Computed values

Calculations on a neutral C interstitial in Mg3ZrPt2 (Pmc21) (24-atom cell, from the pure elements) with optB88-vdW (remark: doubtful: it includes the strain energy of another functional's geometry) yield a ΔEf of 1.00 eV.
Calculations on Nb substituting for Ta in Ta2RhC (R-3m) (1 in 14) with PET-OMAD-S (machine-learned potential) yield an energy of substitution of 0.12 eV.
Calculations on full-Heusler ZrNi2Ga(110) surface (t_film = 8.5 Å) with rev-vdW-DF2 yield a computed Eg of 0.00 eV. Experiment gives bulk ZrNi2Ga (L2_1 Heusler, Fm-3m) a band gap of 0 eV (a metal, no gap).
With r2SCAN+D3(BJ), we obtain for a substitutional Al impurity at the Si site (Al_Si) (next to 2 Hf, 2 Mo and 2 Pt) in HfMoPt4Si6 (Pm, No. 6) (site fraction 1/12) (remark: doubtful: it includes the strain energy of another functional's geometry) an energy of substitution of 0.58 eV.
Calculations on Hf2Nb2CN3(110) surface (P2/m, No. 10) (t_film = 10.7 Å) with DFT-r2SCAN yield a work function of 3.74 eV.
With DFT-HSE06, we obtain for a substitutional Bi impurity at the Te site (Bi_Te) (site 1 of 2) in NbW3Se6Te2 (P3m1, No. 156) (site fraction 1/6) (remark: doubtful: the average over energy may be far from the value at the Fermi level itself, and can even change the other way) a near-Fermi-level density of states (DOS, window half-width ≈ 0.4 eV) of 0.350 states/eV per atom.
With PBEsol+D3(BJ), we obtain for a substitutional Bi impurity at the Sn site (Bi_Sn) in Au4Sn3 (I-43d, No. 220) (site fraction 1/12) a near-Fermi-level density of states (DOS, window half-width ≈ 0.4 eV) of 0.369 states/eV per atom.
Calculations on Ti2RuAu (P4/mmm, No. 123) with PET-OMat-S (machine-learned potential) yield an atomic volume of 16.0 Å^3/atom.
Calculations on MgSc5Ni4 (P4/mmm, No. 123) with MACE-MPA-0 (machine-learned potential) yield a lowest q = 0 optical phonon frequency ν_opt (minus sign if imaginary) of 53.53 cm^-1.
Calculations on a substitutional Ag impurity at the Ru site (Ag_Ru) in CrRuIr6 (P4/mmm, No. 123) (site fraction 1/4) with r2SCAN-L yield a near-Fermi-level density of states (DOS, window half-width ≈ 0.4 eV) of 0.915 states/eV per atom, a spin polarization ratio near the Fermi energy of 9.71 % and a highest spin magnetic moment among all atomic sites of 2.119 Bohr magnetons.
With r2SCAN+SOC, we obtain for Zr5Ti3N8 (Cmm2) a near-Fermi-level density of states (DOS, window half-width ≈ 0.4 eV) of 0.378 states/eV per atom.
Calculations on an atomically thin sheet of PtPd3Se8 (C2/m, No. 12) (2-layer slab) with DFT-r2SCAN yield a work function of 5.09 eV.
With DFT-r2SCAN, we obtain for CaMnRhP2 (I-4m2, No. 119) (remark: doubtful: it includes the strain energy of another functional's geometry) a formation energy per atom of -0.88 eV/atom.
Calculations on YScAg4 (P4/mmm) with DFT-PBEsol yield a bulk elastic modulus of 96 GPa.
Calculations on In substituting for Sb in TiNb2Sb (P42/mmc) (1 in 8) with DFT-PBEsol yield a near-Fermi-level density of states (DOS, window half-width ≈ 0.4 eV) of 1.125 states/eV per atom.
Calculations on a substitutional Ga impurity at the Si site (Ga_Si) in a sheet of SiS2 (dopant: Ga, 4.17%) with DFT-HSE06 yield a computed maximum bandgap in the neighbourhood of the Fermi energy of 1.935 eV, a net μ_spin per cell of 1 Bohr magnetons and a highest spin magnetic moment among all atomic sites of 0.155 Bohr magnetons.
Calculations on ZnTe(11-20) surface (P6422, No. 181) (t_film = 7.1 Å) with DFT-r2SCAN yield a surface formation energy of 0.36 J m⁻². In experiments on ZnTe (F-43m), the surface energy is 0.56 J/m² ((110) face, fracture energy, fracture experiments).
Calculations on Ag substituting for Cd (site 2 of 3) in MgCd7S8 (P3m1) (1 in 14) with DFT-PBEsol yield an energy of substitution of 1.97 eV.
Calculations on the (100) surface of Au2InSn (Pmmn) (4.2 Å film) with DFT-PBEsol yield a computed Eg of 0.00 eV.
Calculations on a substitutional Ge impurity at the P site (Ge_P) (next to 5 Nb and 1 Ta) in Ta2Nb4As3P3 (Cm, No. 8) (site fraction 1/9) with DFT-PBEsol yield a near-Fermi-level density of states (DOS, window half-width ≈ 0.4 eV) of 0.298 states/eV per atom.
Calculations on MnCoPtGa(110) surface (F-43m, No. 216) (t_film = 6.3 Å) with DFT (LDA) yield a near-Fermi-level density of states (DOS, window half-width ≈ 0.2 eV) of 0.895 states/eV per atom, a spin polarization ratio near the Fermi energy of -8.99 % and a highest spin magnetic moment among all atomic sites of 3.799 Bohr magnetons.
With DFT-PBEsol, we obtain for Na3CoO2(100) surface (P42/mnm, No. 136) (t_film = 9.3 Å) a surface formation energy of 0.47 J m⁻².
Calculations on ordered InAs0.2Sb0.8(100) surface (I-4, No. 82) (t_film = 15.2 Å) with MACE-MPA-0+D3(BJ) (machine-learned potential) yield a surface formation energy of 0.67 J m⁻².
Calculations on a substitutional Li dopant (Li_V) in body-centered cubic V (site fraction 1/32) with DFT-PBEsol yield a near-Fermi-level density of states (DOS, window half-width ≈ 0.4 eV) of 1.540 states/eV per atom.
With SevenNet-l3i5 (machine-learned potential), we obtain for Co4Ni3 (Immm, No. 71) an atomic volume of 10.8 Å^3/atom.
With DFT-PBEsol, we obtain for RbMgP (P4/nmm) an atomic volume of 26.2 Å^3/atom.
Calculations on a neutral missing Pt atom (v_Pt) in WPtCu (P4/nmm, No. 129) (54-site supercell, all Δμ = 0 relative to the elemental phases) with DFT-HSE06 (remark: doubtful: it includes the strain energy of another functional's geometry) yield a ΔEf of 3.05 eV.
With DFT-r2SCAN, we obtain for a neutral Au vacancy (13-fold site) in MgAu8Al2 (P-1) (33-atom cell) a mean radial shift ⟨Δr⟩ of the defect's first neighbours (negative if inward) of -0.061 Å and a largest host-atom relaxation distance of 0.245 Å.
With DFT-PBEsol, we obtain for I substituting for Se in Cd4SSe2Te (I-42m) (1 in 8) an energy of substitution of 0.79 eV.
Calculations on ZrTiSn (I4/mmm) with DFT-PBEsol yield an atomic volume of 20.3 Å^3/atom.
With DFT-HSE06, we obtain for a neutral missing W atom (v_W) (site 1 of 2) in TiW3N4 (Imm2, No. 44) (supercell size: 32 atoms) a near-Fermi-level density of states (DOS, window half-width ≈ 0.4 eV) of 0.160 states/eV per atom.
With DFT-HSE06, we obtain for Sr3MgHf2Zr2Sb8 (C2/m) (remark: doubtful) a near-Fermi-level density of states (DOS, window half-width ≈ 0.4 eV) of 0.155 states/eV per atom.